4H-SiC (11-20), clean, Cl atom (bonded to Si, and to Si of the surface) of intact adsorbed SiMe3Cl, adsorbed at a surface density of 0.93 × 10¹⁴ per cm² by r²SCAN+rVV10 (remark: at best metastable, as a reacted form is lower) → d_Cl-Si 2.18 Å, distance from adsorbate Cl to the bonded surface Si atom 2.36 Å, perpendicular height above the outermost heavy atom of the adsorbate-free substrate 1.9 Å
bare GaN(10-10), Cl atom (in Cl4Si2; bonded to Si, and to Ga of the surface; one of 2 alike) of reacted Si2Cl6 (split into Cl4Si2 (on Ga and N) and 2 × Cl (on Ga)), coverage 1.01 per nm² by r²SCAN+rVV10 (remark: other products may be lower) → d_Cl-Si 2.13 Å, distance from adsorbate Cl to the bonded surface Ga atom 2.46 Å, perpendicular height above the outermost heavy atom of the adsorbate-free substrate 2.1 Å
pristine Cu2O (111) facet, Cl atom (in Cl2HSi; bonded to Si, and to Cu of the surface) of reacted SiHCl3 (split into Cl2HSi (on Cu and O) and Cl (on Cu)), adsorbed at a surface density of 0.81 × 10¹⁴ per cm² by r²SCAN+rVV10 (remark: another termination may be more stable; the surface is metastable, as it has a lower form; includes a rearrangement of the slab; other products may be lower) → d_Cl-Si 2.14 Å, distance from adsorbate Cl to the bonded surface Cu atom 2.24 Å, perpendicular height above the outermost heavy atom of the adsorbate-free substrate 1.5 Å